DFT results

m-HfO2, W on the Hf site next to a Hf vacancy defect, spin state with total moment 2 μB for defect charge +2 and 1 μB for defect charge +1 by DD-r²SCAN (remark: the same atoms are lower as another defect; the pair isn't bound at some charges; such values missed their lab check) → emission linewidth at 0 K for electron capture by the +2 charge state 0.59 eV
AlN, Tc on the Al site, total magnetization (μB): 4 for q = 0, 5 for q = -1, metastable minimum for q = 0 by HISS (remark: such values missed their lab check) → emission linewidth at 0 K for electron capture by the 0 charge state 0.56 eV, 0 K emission peak width (FWHM) for capture of a VBM hole by the -1 charge state 0.54 eV